Computed values

* LiEuGdS3 in C2/m: DFT (r2SCAN) Fermi-level DOS projected onto Eu 5d orbitals (per eV per Eu atom) 0.012, Fermi-level DOS projected onto Eu 4f orbitals (per eV per Eu atom) 1.29, Fermi-level DOS projected onto Gd 5d orbitals (per eV per Gd atom) 0.012, Fermi-level DOS projected onto Gd 4f orbitals (per eV per Gd atom) 0.002, Fermi-level DOS projected onto S 3p orbitals (per eV per S atom) 0.007
* TaNi2Te3 in P21/m: r²SCAN+rVV10 (remark: metallic, and in good metals electrons carry most of the heat) B/G ratio 1.89, longitudinal elastic wave velocity (v_l) 2.78 km/s, transverse elastic wave velocity v_t 1.55 km/s, average acoustic velocity 1.73 km/s, Θ_D 181 K, κ_L,min 0.41 W/mK